Computed values

Q: What does SCAN give for layered perovskite Sr2MoO4 (I4/mmm, tetragonal) (+2% [001] uniaxial strain)?
A: The density of states within about 0.2 eV of the Fermi level is 0.300 states/eV per atom.

Q: What does rev-vdW-DF2 give for Hf2SnS4Te2 (P3m1, trigonal) ((0001)-plane biaxial strain: -1.6%)?
A: The density of states within about 0.2 eV of the Fermi level is 0.361 states/eV per atom, the energy relative to the unstrained cell is 5.108 meV/atom and the mean in-plane stress, positive in tension is -1.674 GPa.

Q: What does WC give for HfNiGa (P-62m, hexagonal)?
A: The density of states within about 0.2 eV of the Fermi level is 0.316 states/eV per atom.

Q: What does hybrid DFT (HSE06) give for Nd2MnIr4As3 (P-4m2, tetragonal)?
A: The density of states within about 0.2 eV of the Fermi level is 0.300 states/eV per atom, the spin polarisation near the Fermi level is -6.66 % and the largest spin moment on one atom is 3.833 μB.

Task: estimate the DFT (r2SCAN) result for Hf2Mo2C3 (R-3m).
Answer: density of states within about 0.2 eV of the Fermi level 0.509 states/eV per atom

Task: estimate the hybrid DFT (HSE06) result for Nb2Pt (P4/nmm, tetragonal).
Answer: density of states within about 0.2 eV of the Fermi level 0.627 states/eV per atom

Q: What does DFT-PBEsol give for Ti3RuZn2 (P4/mmm) (+3% uniaxial strain along [001])?
A: The density of states within about 0.2 eV of the Fermi level is 0.484 states/eV per atom, the energy relative to the unstrained cell is 3.272 meV/atom and the uniaxial stress, positive in tension is 2.493 GPa.

Q: What does DFT-PBEsol give for LaYFe2CSi2 (Cm, monoclinic) (-2.4% [010] uniaxial strain)?
A: The density of states within about 0.2 eV of the Fermi level is 0.469 states/eV per atom, the energy relative to the unstrained cell is 5.388 meV/atom and the uniaxial stress, positive in tension is -4.318 GPa.

Q: What does DFT-PBEsol give for WCo2 (C2/m, monoclinic) (external pressure of 3 GPa)?
A: The density of states within about 0.2 eV of the Fermi level is 1.087 states/eV per atom.

Task: estimate the DFT-PBEsol result for CaAuZn3 (I4mm, tetragonal).
Answer: density of states within about 0.2 eV of the Fermi level 0.463 states/eV per atom

Task: estimate the optB88-vdW result for Pd2S (P6_3/mmc, hexagonal).
Answer: density of states within about 0.2 eV of the Fermi level 0.594 states/eV per atom

Task: estimate the r2SCAN+SOC result for Y2Ga3 (Cmcm, orthorhombic).
Answer: density of states within about 0.2 eV of the Fermi level 0.483 states/eV per atom

Task: estimate the DFT (r2SCAN) result for CuAl5 (P-3m1).
Answer: density of states within about 0.2 eV of the Fermi level 0.385 states/eV per atom

Task: estimate the r2SCAN+rVV10 result for Mo2VTe6 (C2/m, monoclinic).
Answer: density of states within about 0.2 eV of the Fermi level 0.412 states/eV per atom, spin polarisation near the Fermi level 28.83 % and largest spin moment on one atom 1.938 μB

Task: estimate the DFT (r2SCAN) result for Hf4TiAl3 (Fmmm, orthorhombic) (under biaxial strain of +4.5% in the (001) plane, other dimensions fixed).
Answer: density of states within about 0.2 eV of the Fermi level 1.006 states/eV per atom and mean in-plane stress, positive in tension 9.516 GPa

Task: estimate the vdW-DF3-opt2 result for WSnS4 (Cm, monoclinic) (at the lattice parameters of WSnSe4).
Answer: density of states within about 0.2 eV of the Fermi level 0.420 states/eV per atom